compound	symmetry	system	theory	result
tetragonal CaCuO₂	P4/mmm	In(Ca), 1 in 8	TM	DOS near EF (about ±0.4 eV) 0.168 states/eV per atom
NbPt3Al2	P4/mmm	(101) surface, 13.7 Å film	DFT-r2SCAN	calculated energy gap 0.00 eV